| formula | symmetry | system | theory | remark | formation energy [eV per atom] | lab value |
|---|---|---|---|---|---|---|
| monoclinic Al<sub>2</sub>S<sub>2</sub>Se | C2/m | - | PET-MAD-S 1.6+D3(BJ) (machine-learned potential) | - | -1.18 | - |
| MgGeO<sub>3</sub> ilmenite | - | - | r2SCAN meta-GGA | - | -2.40 | MgGeO3 (phase not stated): formation enthalpy = -1208.3 kJ/mol, or -2.5046 eV/atom (298 K) |
| triclinic Ni<sub>2</sub>SeTe<sub>2</sub> | P-1 | - | r2SCAN+rVV10 | doubtful: it includes the strain energy of another functional's geometry | -0.16 | - |
| TiMn2Sb | Fm-3m | - | DFT (PBEsol) | - | -0.27 | - |
| rhombohedral Pt<sub>6</sub>Zn<sub>8</sub>Al | R-3 | - | r2SCAN+rVV10 | - | -0.50 | - |
| tetragonal Ti<sub>2</sub>TaZn | P4/mmm | - | MACE-MPA-0 (machine-learned potential) | - | -0.10 | - |
| orthorhombic Ta<sub>3</sub>Ir<sub>2</sub>PdGaIn<sub>2</sub> | Amm2 | - | r2SCAN meta-GGA | - | -0.38 | - |
| monoclinic Pb<sub>3</sub>SnS<sub>4</sub> | P2<sub>1</sub>/m | - | DFT (PBEsol) | - | -0.54 | - |
| orthorhombic Au<sub>6</sub>Ag<sub>5</sub>Cu | Immm | - | DFT (PBEsol) | - | -0.05 | - |
| CuNi5Sb2 | I4/mmm | - | RPA@r2SCAN | - | -0.11 | - |
| orthorhombic Zr<sub>4</sub>N<sub>4</sub>BrClI<sub>2</sub> | Fmm2 | - | r2SCAN+D3(BJ) | - | -1.94 | - |
| trigonal MgAgCl<sub>3</sub> | P-31m | - | PET-OMat-S (machine-learned potential) | - | -1.45 | - |
| orthorhombic MgZn<sub>3</sub>STe<sub>3</sub> | Amm2 | - | PET-MAD-S 1.6 (machine-learned potential) | - | -0.73 | - |
| monoclinic In<sub>2</sub>Al<sub>6</sub>As<sub>6</sub>BiSb | Cm | - | HSE06 hybrid DFT | - | -0.40 | - |
| orthorhombic RhPt<sub>3</sub>In | Cmcm | - | OFR2 | doubtful: it includes the strain energy of another functional's geometry | -0.25 | - |
| orthorhombic Nb<sub>3</sub>B<sub>4</sub> | Immm | - | MS0 | doubtful: it includes the strain energy of another functional's geometry | -0.73 | - |
| orthorhombic TiBi<sub>2</sub> | Fddd | - | DFT (PBEsol) | - | -0.22 | - |
| triclinic CoNi<sub>3</sub>Pt<sub>4</sub>Se<sub>16</sub> | P1 | - | r2SCAN meta-GGA | doubtful: it includes the strain energy of another functional's geometry | -0.38 | - |
| orthorhombic Ti<sub>3</sub>Ni<sub>4</sub>Ge<sub>2</sub>SnSi | Imm2 | - | TM | doubtful: it includes the strain energy of another functional's geometry | -0.62 | - |
| orthorhombic ordered BaS<sub>0.2</sub>Se<sub>0.8</sub> | Immm | - | r2SCAN meta-GGA | - | -2.40 | - |
| CoPdNi2 | R3m | - | PET-OMat-S (machine-learned potential) | - | 0.05 | - |
| rhombohedral La<sub>3</sub>Cu<sub>4</sub>Al<sub>3</sub>In | R3m | - | r2SCAN meta-GGA | doubtful: it includes the strain energy of another functional's geometry | -0.35 | - |
| monoclinic Ga3TeSeS | Cm, no. 8 | - | r2SCAN+D3(BJ) | - | -0.61 | - |
| monoclinic ZrSnSe<sub>4</sub> | P2/c | two-dimensional crystal, 1L | r2SCAN+D3(BJ) | - | -0.87 | - |